First-principles data

NbNiSi (Pnma) by SevenNet-0 (machine-learned potential) -> cell volume per atom 13.7 Å3/atom
In$_{3}$BAl$_{2}$Sb$_{6}$ (Pmm2) by PET-MAD-S 1.6 (machine-learned potential) -> lowest zone-center optical phonon frequency (negative if imaginary) 35.13 cm⁻¹